Computed values

HSE predicts that V_O with added N near the a-Al2O3/a-InGaZn4O7 interface (0.2 Å into the amorphous Al2O3 from interface 1) (remark: one site in one model; a metastable level; this method missed its lab check) has a transition level above valence band of amorphous InGaZn4O7 (+1/0) of 1.28 eV and a transition level above valence band of amorphous InGaZn4O7 (0/-1) of 1.22 eV.